Computed values

strontium-doped tetragonal ZrO2 (space group P42/nmc) with Sr on 9.38% of its cation sites and compensating vacancies on 4.69% of its O sites (stress-free, one quasi-random Zr29Sr3O61 cell) was studied in HSE06 on r2SCAN+rVV10 geometries (remark: not checked against measurements; the tetragonal cell is distorted, and is tetragonal only on average; nearer to cubic than to tetragonal), where its calculated energy band gap (counting any defect levels) equals 5.18 eV.

polar orthorhombic (Pca21) ZrO2 with Mg on 3.12% of the cation sites and compensating vacancies on 1.56% of the O sites ((001) film at +3% biaxial strain, one quasi-random Zr31MgO63 cell, uniform polarization reversal with oxygen crossing the cation planes, through Pbcm) was studied in HSE06 on r2SCAN+rVV10 geometries, where its calculated energy band gap (at the transition state) equals 4.50 eV.

wurtzite AlN with Zn on 16.7% of the cation sites and Ta on 8.33% of the cation sites (stress-free, one quasi-random Al36Zn8Ta4N48 cell) was studied in HSE06 on r2SCAN+rVV10 geometries (remark: this method missed its lab check), where its calculated energy band gap (counting any defect levels) equals 2.70 eV.

Within HSE06 on r2SCAN+rVV10 geometries, tetragonal (P42/nmc) ZrO2 with Ce on 12.5% of the cation sites (clamped to the polar phase's (001) plane at -2% biaxial strain, in its own lowest orientation, one quasi-random Zr28Ce4O64 cell) (remark: not checked against measurements) is found to have a calculated energy band gap (counting any defect levels) of 4.09 eV.

Within HSE06 on r2SCAN+rVV10 geometries, Be-substituted rocksalt MgO (2 Be_Mg per 16-f.u. cell) (one quasi-random cell, (001) film at -1% biaxial strain, space group P1) (remark: not checked against measurements) is found to have a calculated energy band gap of 6.57 eV.

Within optB86b-vdW, a stack of α-In2Se3 (fourfold side up), α-In2Se3 (fourfold side down) and α-In2Se3 (fourfold side down) (bottom to top) in AcBbA CbBaC AbBcA stacking (sites lettered from the bottom, anions in capitals) (remark: not checked against measurements; rough, as the gap is nearly or fully closed; a negative gap means that bands overlap) is found to have a calculated energy band gap of -0.08 eV.

o-HfO2 (Pca2₁, polar) ((001) film at -1% biaxial strain) was studied in G0W0@r2SCAN on r2SCAN+rVV10 geometries (remark: not checked against measurements), where its calculated energy band gap equals 6.50 eV.

tetragonal (P42/nmc) HfO2 with Mn on 6.25% of the cation sites and compensating vacancies on 3.12% of the O sites (stress-free, one quasi-random Hf30Mn2O62 cell) was studied in DFT-HSE06 (remark: not checked against measurements; the tetragonal cell is distorted, and is tetragonal only on average), where its calculated energy band gap (counting any defect levels) equals 4.76 eV.

antipolar o-ZrO2 (Pbca) with 18.8% Yb cation substitution compensated by 4.69% vacancies on the O sublattice (stress-free, one quasi-random Zr26Yb6O61 cell) was studied in DFT-PBEsol (remark: not checked against measurements; a more distorted form of the stress-free antipolar phase is lower; 4f levels left out), where its calculated energy band gap (counting any defect levels) equals 3.63 eV.

Within DD-PBE0 on r2SCAN+rVV10 geometries, perovskite-phase CaHfO3 ((001) film at -3% biaxial strain, space group P21/m) (remark: not checked against measurements) is found to have a calculated energy band gap of 6.65 eV.

Within DFT (LDA), a perovskite SrHfO3 supercell of 8 formula units with 1 Hf replaced by Al and another 1 by Ta (lowest arrangement found, stress-free, space group P-1) (remark: not checked against measurements) is found to have a calculated energy band gap of 3.44 eV.

Within DFT-r2SCAN, sphalerite-type GaN with Mg and Ta occupying 33.3% and 16.7% of the cation sublattice, respectively (stress-free, one quasi-random Ga24Mg16Ta8N48 cell) (remark: the same calculation in HSE06 missed its lab check) is found to have a calculated energy band gap (counting any defect levels) of 1.16 eV.

antipolar o-Hf0.5Zr0.5O2 (Pbca) with 12.5% Er cation substitution compensated by 3.12% vacancies on the O sublattice (stress-free, one quasi-random Hf14Zr14Er4O62 cell) was studied in DFT-r2SCAN (remark: not checked against measurements; 4f levels left out), where its calculated energy band gap (counting any defect levels) equals 4.25 eV.

Within DFT-r2SCAN, Zn/Si co-doped rocksalt GaN with 16.7% Zn and 16.7% Si on the cation sites (stress-free, one quasi-random Ga32Zn8Si8N48 cell) (remark: the same calculation in HSE06 missed its lab check) is found to have a calculated energy band gap (counting any defect levels) of 1.05 eV.

perovskite-phase KTaO3 ((001) film at -1% biaxial strain, space group P4mm) was studied in r2SCAN+rVV10 (remark: not checked against measurements), where its calculated energy band gap equals 2.69 eV.

Ruddlesden–Popper Sn2Sr3O7 (No. 36) was studied in HSE06 on r2SCAN+rVV10 geometries, where its calculated energy band gap equals 4.21 eV.

scandium and niobium co-doped ZrO2, antipolar orthorhombic phase (Pbca), at 6.25% and 6.25% of cation sites, respectively (stress-free, one quasi-random Zr28Sc2Nb2O64 cell) was studied in HSE06 on r2SCAN+rVV10 geometries (remark: not checked against measurements), where its calculated energy band gap (counting any defect levels) equals 4.72 eV.

Mg/Ta co-substituted wurtzite AlN with cation-site fractions of 16.7% Mg and 8.33% Ta ((0001) film at +3% biaxial strain, one quasi-random Al36Mg8Ta4N48 cell) was studied in HSE06 on r2SCAN+rVV10 geometries (remark: this method missed its lab check), where its calculated energy band gap (counting any defect levels) equals 3.29 eV.

Within r2SCAN+rVV10, In-substituted wurtzite AlN (16.7% cation-site substitution) ((0001) film at +2% biaxial strain, one quasi-random Al40In8N48 cell) (remark: the same calculation in HSE06 missed its lab check) is found to have a calculated energy band gap (counting any defect levels) of 3.14 eV.

Within r2SCAN+rVV10, a 4-layer stack of GaSe in AbbA BccB AbbA BccB stacking (sites lettered from the bottom, anions in capitals) (remark: not checked against measurements) is found to have a calculated energy band gap of 1.71 eV.

antipolar orthorhombic (Pbca) ZrO2 with Lu on 6.25% of the cation sites and Nb on 6.25% of the cation sites (stress-free, one quasi-random Zr28Lu2Nb2O64 cell) was studied in HSE06 on r2SCAN+rVV10 geometries (remark: not checked against measurements), where its calculated energy band gap (counting any defect levels) equals 4.72 eV.

Sn-doped t-ZrO2 (P42/nmc) with 6.25% cation substitution and 1.56% of O sites vacant, the vacancies left uncompensated (stress-free, one quasi-random Zr30Sn2O63 cell) was studied in DFT-HSE06 (remark: not checked against measurements; the tetragonal cell is distorted, and is tetragonal only on average), where its calculated energy band gap (counting any defect levels) equals 3.82 eV.

Within HSE06 on r2SCAN+rVV10 geometries, wurtzite GaN doped with Zr (12.5% of cation sites), charge-compensated by cation vacancies (4.17% of cation sites) (stress-free, one quasi-random Ga40Zr6N48 cell, uniform polarization reversal through the layered hexagonal structure) is found to have a calculated energy band gap (at the transition state) of 2.75 eV.

polar orthorhombic (Pca21) HfO2 with Al on 3.12% of the cation sites and Nb on 3.12% of the cation sites (stress-free, one quasi-random Hf30AlNbO64 cell, lowest unconstrained path found for polarization reversal in 32 formula units) was studied in HSE06 on r2SCAN+rVV10 geometries, where its calculated energy band gap (at the transition state) equals 4.87 eV.

Within DFT-PBEsol, zinc blende GaN with Ca on 6.25% of the cation sites and compensating vacancies on 2.08% of the N sites (stress-free, one quasi-random Ga45Ca3N47 cell) (remark: the same calculation in HSE06 missed its lab check) is found to have a calculated energy band gap (counting any defect levels) of 0.34 eV.

the polar Pca2₁ phase of ZrO2 with 12.5 cat.% Sn (stress-free, one quasi-random Zr28Sn4O64 cell, uniform polarization reversal with oxygen crossing the cation planes, through Pbcm) was studied in HSE06 on r2SCAN+rVV10 geometries, where its calculated energy band gap (at the transition state) equals 5.27 eV.

Within DFT-HSE06, B-doped monoclinic HfO2 (P21/c) with B on 6.25% of cation sites and charge-compensating vacancies on 1.56% of O sites (stress-free, one quasi-random Hf30B2O63 cell) (remark: not checked against measurements) is found to have a calculated energy band gap (counting any defect levels) of 5.69 eV.

the polar Pca2₁ phase of Hf0.5Zr0.5O2 with 6.25 cat.% Ce ((111) film at -1% biaxial strain, one quasi-random Hf15Zr15Ce2O64 cell) was studied in HSE06 on r2SCAN+rVV10 geometries (remark: not checked against measurements), where its calculated energy band gap (counting any defect levels) equals 4.04 eV.

Within HSE06 on r2SCAN+rVV10 geometries, polar orthorhombic (Pca21) ZrO2 with Sb on 12.5% of the cation sites and compensating vacancies on 3.12% of the O sites (stress-free, one quasi-random Zr28Sb4O62 cell, uniform polarization reversal through the tetragonal structure) is found to have a calculated energy band gap (at the transition state) of 3.30 eV.

Within HSE06 on r2SCAN+rVV10 geometries, zinc blende GaN with Y on 41.7% of the cation sites (stress-free, one quasi-random Ga28Y20N48 cell) (remark: this method missed its lab check) is found to have a calculated energy band gap (counting any defect levels) of 2.76 eV.

Within HSE06 on r2SCAN+rVV10 geometries, rock salt Al0.67Sc0.33N with Ga on 16.7% of the cation sites (stress-free, one quasi-random Al24Sc16Ga8N48 cell) (remark: this method missed its lab check) is found to have a calculated energy band gap (counting any defect levels) of 2.68 eV.

Within HSE06 on r2SCAN+rVV10 geometries, Sc+Nb co-substituted HfO2 with the tetragonal P42/nmc structure (cation-site fractions: 12.5% Sc, 12.5% Nb) (stress-free, one quasi-random Hf24Sc4Nb4O64 cell) (remark: not checked against measurements) is found to have a calculated energy band gap (counting any defect levels) of 4.82 eV.